Compound; Space group; Functional; Remark; Net magnetic moment [μB per atom]
tetragonal ordered Bi4Ge2.5Si0.5O12; I-4, #82; r2SCANh; -; 0.00
orthorhombic Hf4GeC2; Cmcm, #63; r2SCAN; -; 0.00
tetragonal GaAu3Pd4; I4/mmm, #139; r2SCAN; -; 0.00
monoclinic As2SeS2; P21/c, #14; r2SCAN+rVV10; -; 0.00
orthorhombic Zr3Bi4O12; Ccc2, #37; HSE06; -; 0.00
monoclinic Na2AsSe2S; C2/m, #12; vdW-DF3-opt2; -; 0.00
monoclinic FeMn4Ge; Cm, #8; r2SCAN; -; 0.00
rhombohedral ScYS2; R-3m, #166; r2SCAN+rVV10; -; 0.00
skutterudite Rh2Ge3Se3; -; r2SCAN+rVV10; -; 0.00
orthorhombic In2Ho5Te2; Cmce, #64; r2SCAN; 4f moments left out; 0.33
orthorhombic TiSc4N5; Immm, #71; PBEsol; -; 0.00
hexagonal Ni7Ti; P-6m2, #187; r2SCAN; -; 0.30